First-principles data

1. adsorbate-free Ge(100) with buckled Ge-Ge dimers in a p(2×2) arrangement, surface Ge atom (bonded to 3 Ge, and to O of the adsorbate; 0.7 Å below the adsorbate-free surface's top heavy atom) beside intact adsorbed H2O, coverage 0.78 per nm²: r2SCAN on r2SCAN+rVV10 geometries Bader charge of Ge (ground state) 0.23 e, Bader charge of Ge (with the core hole, counting its charge) 0.02 e